{"formula": "OH-covered 4H-SiC (0001) face (one OH per topmost silicon atom)", "case": "F atom (bonded to B; accepting an H bond from O; one of 2 alike) of intact adsorbed BF3, adsorbed at an areal density of 1.02/nm²", "xc": "r²SCAN+rVV10", "remark": "an idealized termination", "F-B bond distance [Å]": 1.37, "H-to-acceptor distance in the hydrogen bond received from oxygen [Å]": 1.78, "height above the topmost non-hydrogen atom of the adsorbate-free surface [Å]": 1.7}
{"formula": "hydroxylated α-quartz SiO2(0001) (9.7 geminal OH/nm²)", "case": "F atom (bonded to B; one of 3 alike) of intact adsorbed BF3, adsorbed at an areal density of 0.70/nm²", "xc": "r²SCAN+rVV10", "F-B bond distance [Å]": 1.37, "height above the topmost non-hydrogen atom of the adsorbate-free surface [Å]": 1.4}
{"formula": "amorphous HfO2 with a surface OH density of 6.7 nm⁻²", "case": "F atom (bonded to B; accepting an H bond from O; one of 2 alike) of intact adsorbed BF3, adsorbed at an areal density of 0.84/nm²", "xc": "r²SCAN+rVV10", "remark": "one small patch, and a learned potential made the glass; a bond of the surface opens", "F-B bond distance [Å]": 1.38, "H-to-acceptor distance in the hydrogen bond received from oxygen [Å]": 2.13, "height above the topmost non-hydrogen atom of the adsorbate-free surface [Å]": 0.4}
{"formula": "surface-hydroxylated (0001) α-Al2O3 (areal density of bridging OH = 15.3 nm⁻²)", "case": "F atom (bonded to B; accepting 2 H bonds from O; one of 3 alike) of intact adsorbed BF3, adsorbed at an areal density of 0.73/nm²", "xc": "r²SCAN+rVV10", "F-B bond distance [Å]": 1.39, "smallest hydrogen–acceptor separation in hydrogen bonds donated to this atom by oxygen [Å]": 2.16, "height above the topmost non-hydrogen atom of the adsorbate-free surface [Å]": 2.2}